SiO2 on Si0.75Ge0.25(110) strained to Si, Si dangling bond (backed by three Si, a centre of the Pb family) near the interface, 0.9 Å into the Si0.75Ge0.25 from interface 1, total charge +1, reaction: Si-H → bare Si + H in a nearby bond / HISS + transition-state theory with a kT/h prefactor (remark: one path at one site in one model; the same calculation in HSE06 missed its lab check) / log10(k$_{reverse}$ [s⁻¹]) at 125 °C, incl. ZPE: 2.5 / log10(k$_{reverse}$ [s⁻¹]) at 400 °C, incl. ZPE: 7.0